formula & theory & remark & result \\
\hline
a-ZrO2 covered by In3W & DFT (r2SCAN) & a learned potential made the glass & vacuum work function of the separated metal slab 4.035 eV; W_sep (unrelaxed) 0.564 J/m^2 \\
a-Al2O3 covered by crystalline HfZr, with 2 O/nm² at the interface & DFT (r2SCAN) & a learned potential made the glass & vacuum work function of the separated metal slab 3.899 eV; W_sep (unrelaxed) 3.486 J/m^2 \\
a-Al2O3 covered by RhW & DFT (r2SCAN) & a learned potential made the glass & vacuum work function of the separated metal slab 4.409 eV; W_sep (unrelaxed) 2.034 J/m^2 \\
a-ZrO2 covered by crystalline Mo3ZrC4 & DFT (r2SCAN) & a learned potential made the glass & vacuum work function of the separated metal slab 3.563 eV; W_sep (unrelaxed) 1.586 J/m^2 \\
largely disordered Lu on amorphous HfO2 with 4.5 O/nm² between them & DFT (r2SCAN) & a learned potential made the glass & vacuum work function of the separated metal slab 3.157 eV \\
a-Al2O3 covered by crystalline NbN, with 2 O/nm² at the interface & DFT (r2SCAN) & a learned potential made the glass & vacuum work function of the separated metal slab 4.823 eV; W_sep (unrelaxed) 2.767 J/m^2 \\
a-HfO2 covered by MnSi3 & DFT (r2SCAN) & a learned potential made the glass & vacuum work function of the separated metal slab 4.714 eV; W_sep (unrelaxed) 1.767 J/m^2 \\
crystalline Cr on amorphous ZrO2 & DFT (r2SCAN) & a learned potential made the glass & vacuum work function of the separated metal slab 4.795 eV; W_sep (unrelaxed) 3.365 J/m^2 \\
a-Al2O3 covered by crystalline Cr & DFT (r2SCAN) & a learned potential made the glass & vacuum work function of the separated metal slab 4.799 eV; W_sep (unrelaxed) 3.145 J/m^2 \\
a-HfO2 covered by PtZn & DFT (r2SCAN) & a learned potential made the glass & vacuum work function of the separated metal slab 4.326 eV; W_sep (unrelaxed) 1.501 J/m^2 \\
a-HfO2 covered by crystalline Ti3Ir, with 2 O/nm² at the interface & DFT (r2SCAN) & a learned potential made the glass & vacuum work function of the separated metal slab 3.946 eV; W_sep (unrelaxed) 4.459 J/m^2 \\
a-ZrO2 covered by V & DFT (r2SCAN) & a learned potential made the glass & vacuum work function of the separated metal slab 3.952 eV; W_sep (unrelaxed) 3.978 J/m^2 \\